Calculated properties

Pt3Pd7 (P-1), In substituting for Pd (site 1 of 4), 1 in 21 by hybrid DFT (HSE06) => density of states N(E) averaged over approximately EF ± 0.4 eV 1.022 states/eV per atom
Ba4PoI4 (C2/m), S dopant on an I site (S_I) (5-fold site), 1 in 12 by WC (remark: doubtful: it includes the strain energy of another functional's geometry) => energy of substitution -1.45 eV
FeCo5 intermetallic (Cmmm), (010)-oriented surface, 5.3 Å film by hybrid DFT (HSE06) => work function φ 4.17 eV
La3InGa (Fmmm) by HSE03 => calculated energy gap 0.00 eV